{"formula": "Ga3N2As", "sg": "P63mc, No. 186", "xc": "r2SCAN", "heat of formation [eV atom⁻¹]": -0.24}
{"formula": "RbCdAs", "sg": "P4/nmm", "xc": "PBEsol+D3", "remark": "doubtful: the gap is so narrow that the bands may be crossed or inverted", "calculated band-gap energy [eV]": 0.11}